{"formula": "amorphous In-Ga-Zn oxide (In:Ga:Zn = 3:1:2)", "case": "O atom (bonded to 2 In and 2 Zn; 3.50 Å from the defect) at an O vacancy (charge +2; the missing O was bonded to 3 In; nearest metals In at 2.5 Å, In at 2.6 Å, In at 3.0 Å, Zn at 3.2 Å and Zn at 3.4 Å)", "xc": "r²SCAN", "remark": "such values missed their lab check; a learned potential made the glass", "quadrupole coupling C_Q of ¹⁷O [MHz]": 4.03, "field-gradient asymmetry η": 0.58}
{"formula": "amorphous mixed oxide of indium, gallium and zinc in the atomic proportions 1:3:2", "case": "O atom (bonded to 1 In, 1 Ga and 2 Zn; 3.01 Å from the defect) at an O vacancy (charge 0; the missing O was bonded to 2 In and 1 Ga; nearest metals In at 1.3 Å, In at 1.8 Å, Ga at 2.9 Å, Zn at 3.3 Å and Zn at 3.5 Å)", "xc": "r²SCAN", "remark": "such values missed their lab check; a learned potential made the glass", "quadrupole coupling C_Q of ¹⁷O [MHz]": -3.65, "field-gradient asymmetry η": 0.65}
{"formula": "amorphous In-Zn-O with In:Zn = 5:1", "case": "O atom (bonded to 3 In and 1 Zn; 2.97 Å from the defect) at an O vacancy (charge +2; the missing O was bonded to 4 In; nearest metals In at 1.8 Å, In at 2.4 Å, In at 2.9 Å, In at 3.0 Å and Zn at 3.2 Å)", "xc": "LAK on r2SCAN geometries", "remark": "such values missed their lab check; a learned potential made the glass", "quadrupole coupling C_Q of ¹⁷O [MHz]": -2.71}
{"formula": "amorphous InGaZnO4 of low density (5.24 g/cm³)", "case": "O atom (bonded to 1 In, 1 Ga and 1 Zn; 3.35 Å from the defect) at an O vacancy with one H 2.5 Å away (charge -1; as H on metal; the missing O was bonded to 2 In and 2 Zn; the metals nearest to the vacant site are In at 1.7 Å, Zn at 1.8 Å, In at 2.1 Å, Zn at 2.3 Å and Ga at 3.4 Å)", "xc": "HSE06 on r2SCAN geometries", "remark": "such values missed their lab check; a learned potential made the glass; it may ionize in a larger cell; metals trap two of the electrons, and in HSE06 such forms are almost never as stable as charge +1; the sign means little, as η is near 1", "quadrupole coupling C_Q of ¹⁷O [MHz]": 3.34}
{"formula": "amorphous In-Ga-O with In:Ga = 2:1", "case": "O atom (bonded to 3 In; 3.66 Å from the defect) at interstitial H (charge +1; as a hydroxyl; nearest metals In at 2.5 Å, In at 2.6 Å, In at 2.7 Å, In at 2.7 Å and Ga at 3.2 Å)", "xc": "HSE06 on r2SCAN geometries", "remark": "such values missed their lab check; a learned potential made the glass", "quadrupole coupling C_Q of ¹⁷O [MHz]": 5.49}
{"formula": "amorphous In-Zn-O with In:Zn = 1:5", "case": "O atom (bonded to 1 In and 3 Zn; 3.23 Å from the defect) at an O vacancy holding one H (charge +1; as H on metal; the missing O was bonded to 4 Zn; nearest metals Zn at 1.9 Å, Zn at 2.0 Å, Zn at 2.2 Å, Zn at 2.3 Å and Zn at 2.7 Å)", "xc": "LAK on r2SCAN geometries", "remark": "such values missed their lab check; a learned potential made the glass", "quadrupole coupling C_Q of ¹⁷O [MHz]": 2.04}
{"formula": "amorphous In-Ga-Zn oxide (In:Ga:Zn = 5:1:3)", "case": "O atom (bonded to 3 In; 3.73 Å from the defect) at an O vacancy holding one H (charge -1; as H on metal; the missing O was bonded to 3 In and 1 Zn; nearest metals In at 2.0 Å, In at 2.0 Å, Zn at 2.3 Å, In at 2.5 Å and In at 3.7 Å)", "xc": "HSE06 on r2SCAN geometries", "remark": "such values missed their lab check; a learned potential made the glass; it may ionize in a larger cell; metals trap two of the electrons, and in HSE06 such forms are almost never as stable as charge +1", "quadrupole coupling C_Q of ¹⁷O [MHz]": 6.47}
{"formula": "In2O3 in the amorphous state", "case": "O atom (bonded to 4 In; 2.55 Å from the defect) at interstitial H (charge +1; as a hydroxyl; nearest metals In at 2.4 Å, In at 2.6 Å, In at 2.7 Å, In at 2.9 Å and In at 3.0 Å)", "xc": "LAK on r2SCAN geometries", "remark": "such values missed their lab check; a learned potential made the glass", "quadrupole coupling C_Q of ¹⁷O [MHz]": -1.63}
{"formula": "amorphous In-Zn-O with In:Zn = 1:2", "case": "O atom (bonded to 2 In and 2 Zn; 3.31 Å from the defect) at an O vacancy (charge +2; the missing O was bonded to 1 In and 3 Zn; nearest metals Zn at 1.6 Å, Zn at 2.2 Å, Zn at 2.2 Å, In at 3.2 Å and In at 3.3 Å)", "xc": "r²SCAN", "remark": "such values missed their lab check; a learned potential made the glass; includes a lasting rearrangement of the glass", "quadrupole coupling C_Q of ¹⁷O [MHz]": 2.22, "field-gradient asymmetry η": 0.47}
{"formula": "amorphous mixed oxide of indium, gallium and zinc in the atomic proportions 5:1:6", "case": "O atom (bonded to 2 In and 2 Zn; 2.76 Å from the defect) at interstitial H (charge -1; as a hydroxyl; nearest metals Zn at 2.2 Å, Zn at 2.4 Å, In at 2.5 Å, Zn at 2.7 Å and In at 2.7 Å)", "xc": "r²SCAN", "remark": "such values missed their lab check; a learned potential made the glass; it may ionize in a larger cell; metals trap two of the electrons, and in HSE06 such forms are almost never as stable as charge +1", "quadrupole coupling C_Q of ¹⁷O [MHz]": 4.36, "field-gradient asymmetry η": 0.45}
{"formula": "amorphous Ga-Zn-O with Ga:Zn = 1:1", "case": "O atom (bonded to 1 Ga and 2 Zn; 2.05 Å from the defect) at interstitial H (charge -1; as a hydroxyl; nearest metals Zn at 2.4 Å, Zn at 2.5 Å, Ga at 2.6 Å, Ga at 2.8 Å and Zn at 3.0 Å)", "xc": "HSE06 on r2SCAN geometries", "remark": "such values missed their lab check; a learned potential made the glass; metals trap two of the electrons; includes a lasting rearrangement of the glass", "quadrupole coupling C_Q of ¹⁷O [MHz]": 4.92}
{"formula": "amorphous In-Ga-O with In:Ga = 1:2", "case": "O atom (bonded to 1 In and 3 Ga; 2.77 Å from the defect) at interstitial H (charge -1; as H on metal; nearest metals Ga at 1.6 Å, In at 2.1 Å, Ga at 2.8 Å, Ga at 2.8 Å and Ga at 2.8 Å)", "xc": "HSE06 on r2SCAN geometries", "remark": "such values missed their lab check; a learned potential made the glass; usually not the lowest form at this charge", "quadrupole coupling C_Q of ¹⁷O [MHz]": -2.13}
{"formula": "amorphous In-Ga-O with In:Ga = 1:1", "case": "O atom (bonded to 1 In and 2 Ga; 3.94 Å from the defect) at interstitial H (charge -1; as H on metal; nearest metals Ga at 1.5 Å, Ga at 1.7 Å, Ga at 2.9 Å, In at 3.0 Å and In at 3.3 Å)", "xc": "LAK on r2SCAN geometries", "remark": "such values missed their lab check; a learned potential made the glass; usually not the lowest form at this charge; the sign means little, as η is near 1", "quadrupole coupling C_Q of ¹⁷O [MHz]": -5.17}
{"formula": "amorphous In-Ga-Zn oxide (In:Ga:Zn = 3:2:1)", "case": "O atom (bonded to 1 In and 2 Ga; 3.90 Å from the defect) at interstitial H (charge -1; as H on metal; nearest metals In at 1.8 Å, In at 1.9 Å, Ga at 2.9 Å, Ga at 3.0 Å and Ga at 3.1 Å)", "xc": "r²SCAN", "remark": "such values missed their lab check; a learned potential made the glass; usually not the lowest form at this charge; includes a lasting rearrangement of the glass; the sign means little, as η is near 1", "quadrupole coupling C_Q of ¹⁷O [MHz]": 4.69, "field-gradient asymmetry η": 0.95}
{"formula": "Ga2O3 in the amorphous state", "case": "O atom (bonded to 3 Ga at 1.84 to 2.00 Å) (the 2nd highest in coupling of 3 such), pristine, quenched model 6", "xc": "HSE06 on r2SCAN geometries", "remark": "such values missed their lab check; a learned potential made the glass", "quadrupole coupling C_Q of ¹⁷O [MHz]": 6.05}
{"formula": "amorphous In-Zn-O with In:Zn = 2:1", "case": "O atom (bonded to 3 In and 1 Zn; 2.72 Å from the defect) at interstitial H (charge -1; as H on metal; nearest metals In at 1.8 Å, In at 1.9 Å, Zn at 2.6 Å, In at 3.2 Å and Zn at 3.5 Å)", "xc": "LAK on r2SCAN geometries", "remark": "such values missed their lab check; a learned potential made the glass; usually not the lowest form at this charge", "quadrupole coupling C_Q of ¹⁷O [MHz]": 3.84}